Computed values

formula & symmetry & theory & CIELAB lightness & CIELAB red-green coordinate a* & CIE 1976 b* coordinate & C* \\
\hline
HoNiGe & Pnma, #62 & DFT (r2SCAN) & 72 & 2 & 4 & 4 \\
BaSrAgAu & Amm2, #38 & DFT (r2SCAN) & 74 & 5 & -1 & 5 \\